DFT results

Fm-3m NaF(100)/F-43m GaAs(110) heterojunction
functional: r2SCAN+rVV10 with HSE06 band edges
VBM of NaF relative to GaAs: -4.95 eV
CBM of NaF relative to GaAs: 2.58 eV